Computed values

* monoclinic ordered In0.5Ga0.25Al0.25P (Cm), (100) plane strained biaxially by -3.6%: r²SCAN calculated smallest direct gap 1.540 eV
* tetragonal ordered Ga0.2Al0.8P (I-4), (110) plane strained biaxially by -0.5%: r²SCAN calculated band gap 1.9 eV
* cubic Al3Pb (Pm-3m): GGA-PBEsol bulk modulus 57 GPa
* trigonal Zr3SeTe5 (P3m1): rVV10 volume 30 Å³/atom
* tetragonal BaFe2C2 (I4/mmm), (001) plane strained biaxially by +1.5%: HSE lowest optical phonon at the zone centre (negative if imaginary) 85.99 cm⁻¹
* NaSr2LaSe4 (P2/m), -1.5% biaxial strain in the (001) plane, other dimensions held: r²SCAN lowest optical phonon at the zone centre (negative if imaginary) 64.62 cm⁻¹, mean electronic relative permittivity 5.179, long-wavelength refractive index (mean over directions) 2.276
* tetragonal LaAg2GeSi (I4mm), (001) plane strained biaxially by +2.4%: HISS density of states within about 0.2 eV of the Fermi level 0.221 states/eV per atom, energy relative to the unstrained cell 11.62 meV/atom, mean in-plane stress, positive in tension 3.286 GPa
* tetragonal MgCuZn2 (P4/mmm): r²SCAN density 6.201 g/cm³, mean distance to the nearest neighbour 2.614 Å, lattice constant a 3.099 Å, lattice constant c 6.095 Å, mean distance from the Mg site to its 14 nearest neighbours 2.919 Å